Calculated properties

Task: estimate the HSE06//r2SCAN+rVV10 result for the removal of one surface atom as NH3(g) on GaN(10-10) with NH2 singly capping each uppermost Ga and H singly capping each uppermost N, at an adsorbed HF loading of 8.1 per nm² (0.99 nm² slab cell) (remark: not checked against measurements; an upper bound).
Answer: E_removal (easiest site found, any ligands from the surface) 0.41 eV

Q: What does PBEsol at r2SCAN's lattice give for the (P(C) + Mg(Si)) complex in 4H-SiC [No. 186] (4H polytype, charge 0, Cs but nearly C3v symmetry, local vibrational mode: the 3rd highest of 4, mostly of atoms other than the defect's Mg, in a phonon gap) (remark: its lab check passed, but had no case like this)?
A: The vibrational frequency in the harmonic approximation is 701 cm^-1.

Task: estimate the r2SCAN+rVV10 result for the removal of one surface atom as LaF3(g) on (0001) face of hexagonal La2O3, initially bare, after each of 7.5 O per nm² is replaced by 2 F (1.20 nm² slab cell) (remark: not checked against measurements; a rebuilt layer, which a real surface needn't reach; an upper bound).
Answer: E_removal (easiest site found, any ligands from the surface) 8.26 eV

Q: What does PBEsol give for the band of the rock of CH3 bonded to N (the higher in wavenumber of 2 such; one mode per cell) at the reacting site after the step SiMe3(NMe2) → SiMe3* + NMe2* on InP(110) (bare) (1.5 nm² per periodic cell) (remark: not checked against measurements; the product may have lower forms; rough, from few k-points)?
A: The I_IR per cell (in-plane, x + y) is 61 km/mol.

Task: estimate the HSE06 ΔSCF on r2SCAN geometries result for a Ga atom (neighbours O at 1.82, 1.83 and 1.88 Å; H at 1.61 Å; nearest metal Zn at 2.91 Å; 1.61 Å from the defect) at an O vacancy holding two H (charge 0; as two H on metals; the missing O was bonded to 1 Ga and 3 Zn; nearest metals Ga at 1.6 Å, Zn at 2.1 Å, Zn at 2.2 Å, Zn at 2.7 Å and Zn at 3.4 Å) in a-InGaZnO (In:Ga:Zn = 1:3:6) (remark: not checked against measurements; a learned potential made the glass).
Answer: Ga 2p XPS binding energy shift vs. the mean over Ga atoms in the defect-free film 0.08 eV

Task: estimate the r²SCAN result for vacancy-mediated Bi diffusion in TiSi2 [No. 63] (on the Si site, paired with a V_Si, axes a < c < b) (remark: not checked against measurements).
Answer: vacancy–solute binding energy, positive for attraction 1.01 eV

Q: What does rev-vdW-DF2//r2SCAN+rVV10 give for the reaction O-H* + Sn(OMe)4 → O-Sn(OMe)3* + MeOH (first ligand exchange) on hydroxylated α-Al2O3 (0001) with a bridging OH density of 15.3 nm⁻² (A_cell = 1.37 nm²) (remark: not checked against measurements)?
A: The binding energy of the reactant to the surface (negative if bound) is -1.88 eV, the final-state energy with the by-product desorbed, referenced to the isolated reactants is -1.08 eV, the energy of reaction ΔE_r at the most favourable site studied (reactants and products both separated) is -1.69 eV, the energy of reaction with all products still adsorbed, relative to the isolated reactants is -1.86 eV and the E_des of the gas-phase product is 0.78 eV.

Task: estimate the HSE06 result for the (Zr(Ga) + Be(Ga)) complex in β-Ga2O3 (charge +1, spin 1/2, on the Ga site with 4 O at a mean 1.84 Å and the Ga site with 6 O at a mean 2.00 Å, about C1 symmetry, nucleus: O with 1 Be at 1.61 Å and 2 Ga at 1.83 to 1.95 Å, 2.67 Å from the atom with the most spin).
Answer: net p-electron spin within the atom's projector augmented-wave sphere 0.018 electrons